Calculated properties

r2SCAN+rVV10 predicts that the reaction O-AlMe2* + H2 → O-AlHMe* + CH4 (co-reactant's ligand exchange; following O-H* + AlMe3 → O-AlMe2* + CH4; the grafted Al is bonded to one O and one OH of the surface) on low-cristobalite SiO$_2$(101) carrying 4.9 single (Q³) SiOH groups per 100 Å² (computational cell spanning 1.63 nm^2) has an Al–H interatomic distance for the new bond in the product structure of 1.61 angstrom.